HSE06 run on oxygen vacancy with incorporated nitrogen near the interface between amorphous Al2O3 and the amorphous In3GaZn2O8 beneath it, depth in a-In3GaZn2O8 = 0.6 Å, relative to interface 2 (remark: one site in one model; the glass itself may hold the carrier; this method missed its lab check) finished: trap energy E_T − E_V for the +1/0 transition, with respect to the a-In3GaZn2O8 valence band = 1.66 eV, trap energy E_T − E_V for the 0/-1 transition, with respect to the a-In3GaZn2O8 valence band = 1.72 eV
HSE06 run on interstitial O near the interface of amorphous HfO2 on amorphous In3GaZn2O8, 1.8 Å into the amorphous In3GaZn2O8 from interface 1, bonded to 1 Hf + 1 In + 1 O at charge +2, bonded to 2 Hf + 1 Zn at charge -2 (remark: one site in one model; a metastable level; the glass itself may hold the carrier; its depth differs with its charge; this method missed its lab check) finished: trap energy E_T − E_V for the 0/-1 transition, with respect to the a-In3GaZn2O8 valence band = 2.02 eV, E_c − E(0/-1), amorphous In3GaZn2O8 = 0.24 eV, trap energy E_T − E_V for the 0/-1 transition, with respect to the a-HfO2 valence band = 2.36 eV, E_c − E(0/-1), amorphous HfO2 = 3.19 eV